Computed values

Task: estimate the HSE06 result for the C_Si defect near the SiO2/4H-SiC(11-20) interface after nitridation of the SiO2 (2.3 Å into the 4H-SiC from interface 1, at a site bonded to 3 C + 1 N) (remark: one site in one model; one charge is only metastable; this method missed its lab check).
Answer: E(+1/0) − E_V in terms of the 4H-SiC valence band edge -0.30 eV, E_CBM − ε(+1/0) in 4H-SiC 3.43 eV, defect level (+1/0) above E_V of a-SiO2 2.24 eV, thermodynamic transition level (+1/0), energy below the conduction band minimum of amorphous SiO2 5.23 eV, E(0/-1) − E_V in terms of the 4H-SiC valence band edge 3.45 eV and E_CBM − ε(0/-1) in 4H-SiC -0.31 eV